First-principles data

Copper in an interstitial position in 4H-silicon carbide [P6₃mc, No. 186] (polytype 4H, defect charge +1, defect conc. 1E20/cm3, temp. 300 K, RTA, excl. free-carrier scattering) was studied in r2SCAN + T-matrix and Boltzmann transport (remark: this method missed its lab check on dopants that give free carriers; the defect's scattering is probably a little low), where its phonon frequency (below which 50% of the heat is carried) equals 2.6 THz and its phonon mean free path (below which 50% of the heat is carried) equals 1300 nm.

The reaction HfCp(NMe2)3 → C11H22HfN3* + H* (by C-H scission; HfCp(NMe2)3 = (cyclopentadienyl)tris(dimethylamido)hafnium) at a full inhibitor layer of methanesulfonic acid (bound by MeSO3H → CH3SO3* + ½ H2; 5.7 per nm²), less one molecule per cell, on pristine Ru(0001) (surface cell area 1.57 nm², p = 10 Pa) was studied in transition-state theory on r2SCAN+rVV10 (remark: not checked against measurements; a product has no bond to the surface, and might desorb; assumes that the H is carried off; the inhibitors move aside, over an unknown barrier; with estimated vibrations), where its log10 of the net rate per site in s⁻¹, ignoring competing reactions (150 °C) equals -11.9, its log10 of the net rate per site in s⁻¹, ignoring competing reactions (250 °C) equals -11.0 and its log10 of the net rate per site in s⁻¹, ignoring competing reactions (350 °C) equals -10.3.

Cobalt-site copper in cobalt monosilicide [P2₁3, No. 198] was studied in LAK + defect scattering theory (remark: not checked against measurements; only the initial slope, as a whole at.% may add far less; may not be converged with the cell's size), where its residual resistivity in the dilute limit equals 308 μΩ cm per at.%.

m-phase ZrO₂ (P21/c) containing zinc at 3.12% and tungsten at 3.12% of all cations (0 GPa, Zr₃₀ZnWO₆₄ quasirandom supercell, single configuration) was studied in DFT (PBEsol), where its mean static permittivity (at fixed strain) equals 21.5, its lowest principal static permittivity (at fixed strain) equals 17.7, its middle principal static permittivity (at fixed strain) equals 22.5 and its highest principal static permittivity (at fixed strain) equals 24.4.

the abstraction reaction AlH(CH₃)₂ + NH₂ → Al(CH₃)₂ + NH₃ in the gas phase was studied in ωB97M-V//ωB97X-D3(BJ), where its Eckart tunneling factor at the highest transition state (100 °C) equals 1, its Eckart tunneling factor at the highest transition state (200 °C) equals 1, its Eckart tunneling factor at the highest transition state (300 °C) equals 1 and its Eckart tunneling factor at the highest transition state (400 °C) equals 1.

Aluminum-site palladium in titanium trialuminide [I4/mmm, No. 139] (most stable of the symmetry-inequivalent sites) was studied in r2SCAN meta-GGA, where its Bader charge of Pd equals -2.22 e, its magnetic moment of Pd equals 0.0 μB, its relaxation volume equals -0.2 Å³, its shortest Pd-Al distance equals 2.66 Å and its shortest Pd-Ti distance equals 2.90 Å.

Within HSE06 on r2SCAN geometries, an O atom (bonded to 2 Ga and 1 Zn; 2.74 Å from the defect) at an O vacancy holding one H (charge +1; as H on metal; the missing O was bonded to 1 Ga and 2 Zn; nearest metals Ga at 1.8 Å, Zn at 2.1 Å, Zn at 2.8 Å, In at 3.1 Å and Ga at 3.7 Å) in amorphous InGaZnO4 of low density (4.75 g/cm³) (remark: such values missed their lab check; a learned potential made the glass) is found to have a quadrupole coupling C_Q of ¹⁷O of 5.60 MHz.

Within r2SCAN+rVV10, a freestanding (011)-oriented Hf₀.₅Zr₀.₅O₂ thin film 8 cation layers thick, cut from the ferroelectric orthorhombic Pca2_1 phase (polarized along c, alternating planes of hafnium and zirconium, 2 oxygen per 37 Å² of each face exchanged for 2 fluorine apiece) (remark: not checked against measurements; includes the effect of the field from its faces' net charge) is found to have an excess stress per face along the cell's 5.25 Å edge (positive if tensile) of -1.43 N/m, an excess stress per face perpendicular to the cell's 5.25 Å edge (positive if tensile) of -1.85 N/m and a magnitude of the shear excess stress per face along the cell's 5.25 Å edge of 0.25 N/m.

Within r2SCAN meta-GGA, a Ga atom (bonded to 4 O; to 5 O without the defect; 2.21 Å from the defect) at an O vacancy (charge 0; the missing O was bonded to 1 In, 2 Ga and 1 Zn; nearest metals In at 1.7 Å, Ga at 2.0 Å, Zn at 2.1 Å, Ga at 2.2 Å and In at 3.7 Å) in amorphous 3:1:2 indium-gallium-zinc oxide (remark: not checked against measurements; a learned potential made the glass; it may ionize in a larger cell; with the core hole its sign may differ) is found to have an initial-state Ga 1s binding-energy shift (relative to its element's mean in the defect-free film) of -0.16 eV and an initial-state Ga 1s binding-energy shift (relative to the same atom without the defect) of 0.03 eV.

the second transition state in the aqueous cleavage of the Ge-O bond of Ge(OH)3-OGe(OH)3 (a cluster model of GeO2) by H2O2 (keeping its O-O bond) (3 further explicit waters, etchant at 1 mol/L, associative path; at this point: H transfer) was studied in ωB97M-V/SMD//B3LYP-D4, where its Ge-O Wiberg bond order (bond to the leaving group) equals 0.45, its intrinsic atomic orbital charge on the central Ge equals 1.72 e and its intrinsic atomic orbital charge on the leaving O equals -0.85 e.

Within PBEsol ΔSCF on r2SCAN+rVV10 geometries, an O atom (bonded to C, and to Hf of the surface) of intact adsorbed EtCOOH on (-111)-oriented monoclinic HfO₂ after surface hydroxylation (2.3 × 10¹⁴ terminal and 2.3 × 10¹⁴ bridging OH groups/cm²) (surface concentration Γ = 0.76 nm⁻²) (remark: not checked against measurements; at best metastable, as a reacted form is lower) is found to have a core-level O 1s binding-energy shift (relative to O bonded to C in gaseous EtCOOH) of -0.66 eV.

B–O bond breaking in BO* to yield B* and O* on Si-terminated PtSi(011) (crystal axes b < a < c) was studied in optB88-vdW//rev-vdW-DF2 (remark: the same calculation in rev-vdW-DF2 missed its lab check), where its activation barrier from the adsorbed reactant equals 2.48 eV.

Within r2SCAN+rVV10, Y single atom + V_Se(top) in free-standing 1T-PtSe₂ monolayer (as adsorbed, bottom-side approach) is found to have a Bader charge of Y of 1.84 e, a Hirshfeld moment of Y of 0.01 μB, a net spin moment of 1 μB, a shortest Y-Se distance of 2.61 Å and a shortest Y-Pt distance of 2.72 Å.

lutetium-doped wurtzite GaN (8.33% of cation sites) ((0001) film under +1% biaxial strain, one quasirandom Ga₄₄Lu₄N₄₈ supercell, lowest of the unconstrained polarization-reversal paths found, 48 f.u. reversed) was studied in DFT (PBEsol) (remark: not checked against measurements), where its switching barrier equals 95.9 meV per formula unit.

Within r2SCAN+rVV10, a surface Si atom (bonded to 3 Si, and to Cl of the adsorbate; 0.4 Å below the adsorbate-free surface's top heavy atom) beside intact adsorbed AlMe2Cl on bare Si(100), with buckled dimers (p(2×2)) (coverage 0.85 per nm²) (remark: partly dissociated, with a bond stretched by over 18%; at best metastable, as a reacted form is lower) is found to have a shortest bond length Si-Si of 2.35 Å, a longest bond length Si-Si of 2.40 Å and a bond length Si-Cl (to the adsorbate) of 2.20 Å.

the gas-phase reaction Sc(Me-amd)3 → Sc(Me-amd)2(CH3) + CH3NCNCH3 (Me-amd: N,N'-dimethylacetamidinate) was studied in RPBE//PBE0-D3(BJ) (remark: not checked against measurements), where its reaction enthalpy at 298 K equals 187.9 kJ/mol.